First-principles data

## BiFeO$_{3}$(11$\bar{2}$0)/InGaP$_{2}$(112) [zincblende (110)] heterostructure
r2SCAN+rVV10 with HSE06 band edges results
valence offset (film less substrate): -1.59 eV
conduction offset (film less substrate): 0.01 eV

## RbGeI$_{3}$(100)/cubic PbTiO$_{3}$(100) heterostructure
r2SCAN+rVV10 with HSE06 band edges results
valence offset (film less substrate): 3.40 eV
conduction offset (film less substrate): 1.06 eV

## Fm-3m SrF2(110) on F-43m GaAs(110)
r2SCAN+rVV10 with dielectric-dependent hybrid r2SCAN band edges results
remark: this method missed its lab check
valence offset (film less substrate): -8.62 eV
conduction offset (film less substrate): 2.40 eV

## hexagonal MoTe$_{2}$(0001)/cubic SrZrO$_{3}$(100) heterostructure
r2SCAN+rVV10 with HSE06 band edges results
valence offset (film less substrate): 1.14 eV
conduction offset (film less substrate): -2.50 eV

## SrZnF$_{4}$(112)/SiO$_{2}$(110) (I$\bar{4}$2d) heterostructure
r2SCAN+rVV10 with HSE06 band edges results
valence offset (film less substrate): 0.23 eV
conduction offset (film less substrate): 0.06 eV

## La$_{2}$Si$_{2}$O$_{7}$(001)/tetragonal GeO$_{2}$(101) heterostructure
r2SCAN+rVV10 with HSE06 band edges results
valence offset (film less substrate): -0.51 eV
conduction offset (film less substrate): 2.69 eV

## GeSb$_{2}$Te$_{4}$(0001)/tetragonal ZrO$_{2}$(101) heterostructure
r2SCAN+rVV10 with HSE06 band edges results
valence offset (film less substrate): 3.54 eV

## MgRh$_{2}$O$_{4}$(111)/ZnSiN$_{2}$(100) heterostructure
r2SCAN+rVV10 with HSE06 band edges results
valence offset (film less substrate): 0.40 eV
conduction offset (film less substrate): -1.36 eV